Simulation summary

We ran r²SCAN on the Ge1 Hf1 O4(100) surface (Cmmm) (12.9 Å slab) and found that its ionization energy is 8.2 eV.

When the (010) surface of CoPdAs (Pnma) (3.7 Å film) is calculated with PBE, the surface energy is 1.3 J/m².

We ran MACE-MPA-0 (machine-learned potential) on the (11-20) surface of IrRh2 (P-3m1) (6.8 Å film) and found that its surface energy is 2.6 J/m².

In the lab, TiO2 (I41/amd) shows a bulk modulus of 183 GPa (anatase). We ran r²SCAN on anatase TiO₂ and found that its bulk modulus is 199 GPa.

We ran PBEsol on the K1 Na1 Se1(110) surface (F4̄3m) (12.9 Å slab) and found that its ionization energy is 4.0 eV.

When a neutral S vacancy in thenardite (Na2SO4) (Fddd) (28-atom cell, from the pure elements) is calculated with BLYP (remark: doubtful: it includes the strain energy of another functional's geometry), the formation energy is 12.6 eV.

We ran PBE on substitutional Ga on the Zn site (Ga_Zn) (site 2 of 3) in Mg4 O7 Zn3 (R3m) (11.1% Ga doping) and found that its lattice constant a is 3.048 Å, its lattice constant c is 52.14 Å, its mean distance from the doped site to its 6 nearest neighbours is 2.089 Å and its change in volume per atom is 1.403 %.

We ran PBE+D3(BJ) on the Ag1 Al5(001) surface (P2/m) (20.8 Å slab) (remark: doubtful) and found that its density of states within about 0.2 eV of the Fermi level is 0.352 states/eV per atom.

When Cd2 S1 Se1 (R3m) is calculated with PBEsol, the calculated band gap is 0.6 eV.

When substitutional Nb on the Hf site (Nb_Hf) (site 3 of 3) in Al2 C3 Hf5 (R3̄m) (6.67% Nb doping) is calculated with PBEsol, the density of states within about 0.4 eV of the Fermi level is 0.292 states/eV per atom.

When the As2 Fe2 K1(101) surface (I4/mmm) (7.2 Å slab) is calculated with LDA, the magnetic moment is 0.6 μB per atom.

When Al substituting for Si (6-fold site) in γ-Si3N4 (Fd-3m) (1 in 12) is calculated with PBE+D3 (remark: doubtful: the moment doesn't fit the electron count, so bands are partly filled on this k-mesh), the net spin moment of the cell is 0.536 μB and the largest spin moment on one atom is 0.092 μB.

When a neutral vacancy on the Ge sublattice (V_Ge) (6-fold site) in Ge5 N8 Si1 (R3̄m) (simulation box of 28 atoms) is calculated with LDA (remark: doubtful: the moment doesn't fit the electron count, so bands are partly filled on this k-mesh), the net spin moment of the cell is 0.872 μB and the largest spin moment on one atom is 0.164 μB.

We ran PBEsol on the Ni2 Pd3 Pt1 Si3(010) surface (Amm2) (15.8 Å slab) and found that its surface energy is 2.1 J/m².

We ran PET-OMAD-S (machine-learned potential) on Na1 Pd2 Sc1 (P4/mmm) and found that its bulk modulus is 49 GPa.

When a neutral vacancy on the B sublattice (v_B) in hexagonal VB₂ (supercell size: 24 atoms, chemical potential limit: B-rich) is calculated with SCAN (remark: doubtful: it includes the strain energy of another functional's geometry), the formation energy is 1.0 eV.